orthorhombic WPt3 in Pmmm, no. 47 | EAM (force field) | average volume per atom: 15.7 Å³/atom
orthorhombic PtF2Br2 in Cmmm, no. 65 | rVV10 | average volume per atom: 19.2 Å³/atom